Calculated properties

r²SCAN+rVV10 run on HfRuIrIn (F-43m) finished: V/N = 17 Å³/atom
PBEsol run on RuIr₂MnV₂ (I4mm, no. 107) finished: heat of formation = -0.2 eV atom⁻¹
MACE-MPA-0 (machine-learned potential) run on SnGdN (P4/nmm, no. 129) finished: V/N = 22 Å³/atom
PBEsol run on CdPb₃SeTe₃ (Amm2, no. 38) finished: S-wave velocity of the polycrystalline material = 1.478 km/s, ΘD (elastic) = 155.0 K
PET-MAD-S 1.6 (machine-learned potential) run on SnIn₃AgAu (Pmm2, no. 25), at a pressure of 3 GPa finished: lowest ω_opt(Γ) (< 0 if imaginary) = 41.15 1/cm
r2SCAN run on Mn₃CoB₂ (Fmm2, no. 42), at the lattice parameters of PdMn₃B₂ (remark: doubtful: two programs disagree under PBEsol) finished: net spin moment = 1.9 μB per atom
MACE-MPA-0 (machine-learned potential) run on AlHfZr₆ (P-6m2, no. 187) finished: lowest ω_opt(Γ) (< 0 if imaginary) = 53.70 1/cm
r2SCAN run on CuTe₂ (Pnnm, no. 58) finished: density of states within about 0.2 eV of the Fermi energy = 0.536 states/eV per atom, Drude plasma energy ħω_p averaged over directions = 4.529 eV, directionally averaged resistivity–mean free path product = 15.53 10⁻¹⁶ Ω m²
r2SCAN run on V2Ir3 (I4/mmm) finished: lowest ω_opt(Γ) (< 0 if imaginary) = 69.42 1/cm
PBEsol run on AgMnF₆ (R-3, no. 148) (remark: doubtful: the cells may be in different spin or electronic states, so their differences needn't come from the stated change; without LO-TO splitting) finished: highest optical phonon frequency at Γ = 578 1/cm
r²SCAN+SOC run on AuGaSSe (I212121) finished: orientationally averaged effective hole mass (harmonic average) = 1.004 m0
PBEsol run on ZrHf₃CN₃ (Pmmm, no. 47) finished: heat of formation = -1.7 eV atom⁻¹
HSE06 run on Pd₃YP (I4mm, no. 107) finished: bulk modulus B = 136 GPa
HSE06 run on GeMg4SeTe4 (I4/mmm), at 4 GPa finished: calculated direct band gap = 1.205 eV
r2SCAN run on TiCu2Ga (F-43m) finished: density of states within about 0.2 eV of the Fermi energy = 0.486 states/eV per atom, average electron speed at the Fermi level = 4.012 10⁵ m/s, Drude plasma energy ħω_p averaged over directions = 4.437 eV, directionally averaged resistivity–mean free path product = 11.50 10⁻¹⁶ Ω m², relative energy vs. the Fm-3m polymorph = 63.02 meV per atom
r2SCAN run on ordered Ta₂Al₀.₅Ga₀.₅ (I422, no. 97) finished: ρλ along the c-axis = 9.892 10⁻¹⁶ Ω m²
PBEsol run on CsAuZnTe2 (Cmme) finished: heat of formation = -0.5 eV atom⁻¹
r2SCAN run on CrZnF₆ (R-3, no. 148), under uniaxial strain of -1.2% in the [0001] direction finished: lowest ω_opt(Γ) (< 0 if imaginary) = 125.1 1/cm
HSEsol run on PdNiCa₂ (Fm-3m, no. 225), at the lattice parameters of Ca₂PtPd finished: spin polarization ratio near the Fermi energy = -24.01 %
PBEsol run on WV (Fd-3m, no. 227), (111) in-plane biaxial strain of -0.75% finished: lowest ω_opt(Γ) (< 0 if imaginary) = 194.3 1/cm
PBEsol run on ordered AlP₀.₂As₀.₄Sb₀.₄ (Imm2, no. 44) finished: bulk modulus B = 66 GPa
GW (G0W0 from r²SCAN) run on Cu₂Mg₂Ba₃As₄ (P-3m1, no. 164) finished: calculated direct band gap = 1.095 eV
HSE06+D3(BJ) run on Ga3Al3TeSe2S3 (P31m) finished: electron effective mass = 0.46 m0
r²SCAN+rVV10 run on NbBiSn₂O₆ (R3, no. 146) finished: heat of formation = -1.8 eV atom⁻¹
PET-OMAD-S (machine-learned potential) run on BaAg2Se2 (I4/mmm) finished: shear modulus (VRH average) = 21.23 GPa, polycrystalline Young's modulus (Hill) = 56.22 GPa, single-crystal elastic constant C11 = 87.88 GPa, single-crystal elastic constant C12 = 33.74 GPa, single-crystal elastic constant C13 = 37.78 GPa, single-crystal elastic constant C33 = 84.22 GPa
PBEsol run on ZnNaP (P6₃/mmc, no. 194) finished: single-crystal elastic constant C13 = 13.02 GPa, single-crystal elastic constant C33 = 40.18 GPa, single-crystal elastic constant C44 = 17.14 GPa, VRH Poisson's ratio = 0.226, longitudinal acoustic velocity (polycrystalline average) = 5.029 km/s, S-wave velocity of the polycrystalline material = 2.993 km/s
HSE12 run on kesterite ZnAg₂GeS₄ (I-4, no. 82) finished: calculated direct band gap = 2.517 eV; vs lab value: ZnAg2GeS4 (tetragonal, I-42m): band gap = 2.5 eV
LDA run on Ni₂LaMgP₂ (P-3m1, no. 164), (11-20) in-plane biaxial strain of -1.5% finished: density of states within about 0.2 eV of the Fermi energy = 0.445 states/eV per atom, E(ε) − E(0) = 5.377 meV per atom, mean biaxial stress (tension positive) = -3.902 GPa
PBEsol run on ordered In₀.₈Ga₀.₂N (Imm2, no. 44) finished: V/N = 15 Å³/atom
PBEsol run on ZnRhHf₂ (P4/mmm, no. 123) finished: ΘD (elastic) = 252.6 K
HISS run on Y3Lu3Ru4In2 (I4/mmm) finished: calculated band gap Eg = 0.0 eV
PBEsol run on NiCu3In2 (P-3m1) finished: density of states within about 0.2 eV of the Fermi energy = 0.309 states/eV per atom, shear modulus (VRH average) = 31.33 GPa, polycrystalline Young's modulus (Hill) = 87.14 GPa, single-crystal elastic constant C11 = 213.0 GPa, single-crystal elastic constant C12 = 116.4 GPa, single-crystal elastic constant C13 = 80.54 GPa